First-principles data

Ag2PdF4 (I4/mmm)
functional: HSE
calculated E_g^dir: 3.73 eV
calculated band gap with SOC: 3.21 eV

K3Hg8In3 (Immm, #71)
functional: r²SCAN+rVV10
mean atomic volume: 27.7 Å^3/atom

(111) TiNbIr2 surface (P4/mmm, #123)
functional: r²SCAN
surface formation energy: 1.97 J/m^2

Pb2Mn3O8 (R-3m, #166)
functional: r²SCAN+rVV10
formation energy: -1.81 eV per atom

Tb2OsAl4Si2 (I4/mmm)
functional: RPA on RPBE's orbitals, for r²SCAN's lowest face
surface energy γ (RPA): 1.11 J/m^2

CaFe2As2 (I4/mmm)
functional: r²SCAN
mean atomic volume: 18.6 Å^3/atom

Ga2SeS (P-3m1), (0001) surface
functional: band alignment in G0W0 (on r²SCAN's bands)
G0W0 ionization potential of the most stable surface: 6.52 eV
G0W0 electron affinity: 3.91 eV

Ac4AsTe3 (Cmmm, #65)
functional: r²SCAN
bulk modulus B: 55 GPa

CaZrV2O8 (C2/c)
functional: r²SCAN+rVV10
mean atomic volume: 12.7 Å^3/atom

(310) Ag2PbHgSe2S2 surface (C2, #5)
functional: r²SCAN+rVV10
remark: perhaps lowered by a distortion
surface formation energy: 0.42 J/m^2

Fe4Co5 (I4/mmm, #139)
functional: GGA-PBEsol
bulk modulus B: 222 GPa

Y2N (R-3m)
functional: r²SCAN
crystal density: 5.02 g/cc
energy relative to competing phases: 78 meV per atom
cohesive energy of the solid: 5.57 eV per atom
DOS(E_F): 0.34 per eV per atom

SrLaMgNbO6 (Pc), no spin
functional: r²SCAN
mean atomic volume: 12.7 Å^3/atom

Tl2S3 (P6_1, #169)
functional: r²SCAN
crystal density: 5.93 g/cc
energy relative to competing phases: 126 meV per atom
cohesive energy of the solid: 2.74 eV per atom

Cu15Al4Sn (P4/m, #83)
functional: r²SCAN
crystal density: 7.86 g/cc
energy relative to competing phases: 30 meV per atom
cohesive energy of the solid: 3.93 eV per atom
DOS(E_F): 0.27 per eV per atom

(113) ordered AlSb0.5P0.5 surface (P-4m2, #115)
functional: r²SCAN
surface formation energy: 0.79 J/m^2